Compound & Method & Valence-band offset (PbBrF minus PtP$_{2}$) [eV] \\
\hline
P4/nmm PbBrF (001) on top of Pa$\bar{3}$ PtP$_{2}$ (100) & r2SCAN+rVV10 with HSE06 band edges & -1.47 \\